Computed values

1. ordered NbWS0.5Se3.5 in #156, neutral V_Se defect (site 4 of 7), 48-atom cell: PBE+D3(BJ) electronic density of states near the Fermi level (within about 0.4 eV) 0.336 states/eV per atom
2. WTiO4 in Pmma: r²SCAN electronic density of states near the Fermi level (within about 0.4 eV) 0.337 states/eV per atom